First-principles data

Formula, Case, Functional, Remark, Result
rock salt GaN with compensating vacancies on 2.08% of the cation sites and compensating vacancies on 2.08% of the N sites, "stress-free, Ga47N47 cell", DFT (LDA), the same calculation in HSE06 missed its lab check, theoretical band gap (counting any defect levels) 0.61 eV
perovskite SrTiO3:Cd (1 Cd_Sr per 4 f.u.), "stress-free, space group Cm", DD-PBE0 on r2SCAN+rVV10 geometries, not checked against measurements, theoretical band gap 3.55 eV
"wz-AlN:Mg,Ti with 16.7% Mg and 16.7% Ti as percentages of all cation sites", "(0001) thin film under 0% biaxial strain, one quasirandom Al32Mg8Ti8N48 supercell", r2SCAN+rVV10, the same calculation in HSE06 missed its lab check, theoretical band gap (counting any defect levels) 1.82 eV
HfO2 (Pca2₁) doped with Sn at 18.8% of the cation sublattice, "stress-free, one Hf26Sn6O64 SQS, most favourable unconstrained ferroelectric reversal path identified in a cell of 32 f.u.", HSE06 on r2SCAN+rVV10 geometries, the saddle is unconfirmed, theoretical band gap (at the transition state) 5.63 eV
180° domain wall on (010) in polar orthorhombic (Pca21) HfO2, "wall model: tetragonal pattern reversed, polar layers in register (local Pbca symmetry), ε_biaxial = +1% across the polar axis", r2SCAN+rVV10, not checked against measurements, "theoretical band gap (of a single domain, on the supercell's k-mesh) 4.97 eV; theoretical band gap (with the walls, on the supercell's k-mesh) 4.87 eV; valence band edge relative to a single domain's -0.01 eV; conduction band edge relative to a single domain's -0.11 eV"
vertical heterostructure of one HfSe2 monolayer on one polar α-In2Se3-type In2S3 monolayer, "1×1/1×1 stacking, polar layer strained to match, polarization pointing toward HfSe2 on its tetrahedral side", HSE06 on r2SCAN+rVV10 geometries, not checked against measurements, theoretical band gap 0.97 eV
"vacancy-compensated Ba-doped Hf0.5Zr0.5O2 (monoclinic, P21/c) with 3.12% Ba on cation sites and 1.56% vacancies on O sites", "+1% biaxial strain relative to the polar phase's (111) plane, lowest-energy orientation for this phase, one Zr16Hf15BaO63 SQS cell", HSE06 on r2SCAN+rVV10 geometries, not checked against measurements, theoretical band gap (counting any defect levels) 5.36 eV
polar o-HfO2 with 9.38% of the cations replaced by Pb and 4.69% of the O sites left vacant as compensation, "zero pressure, one Hf29Pb3O61 SQS", DFT-HSE06, not checked against measurements, theoretical band gap (counting any defect levels) 4.11 eV
wurtzite AlN with Ca on 4.17% of the cation sites and Ti on 4.17% of the cation sites, "stress-free, one quasi-random Al44Ca2Ti2N48 cell, uniform polarization reversal through the layered hexagonal structure", HSE06 on r2SCAN+rVV10 geometries, -, theoretical band gap (at the transition state) 2.92 eV
silver-doped tetragonal ZrO2 (space group P42/nmc) with Ag on 6.25% of its cation sites and compensating vacancies on 4.69% of its O sites, "zero pressure, one Zr30Ag2O61 SQS", DFT-r2SCAN, "not checked against measurements; the tetragonal cell is distorted, and is tetragonal only on average", theoretical band gap (counting any defect levels) 3.33 eV
polar orthorhombic (space group No. 29) ZrO2 co-substituted with Al (12.5% of cation sites) and Ti (6.25% of cation sites) plus compensating O-site vacancies (3.12% of O sites), "zero pressure, one Zr26Al4Ti2O62 SQS", DFT-HSE06, not checked against measurements; the polar phase is strongly distorted, theoretical band gap (counting any defect levels) 4.67 eV
wurtzite Al0.67Sc0.33N doped with 16.7% La on the cation sites, "(0001) thin film under +2% biaxial strain, one quasirandom Al24Sc16La8N48 supercell", HSE06 on r2SCAN+rVV10 geometries, this method missed its lab check, theoretical band gap (counting any defect levels) 3.15 eV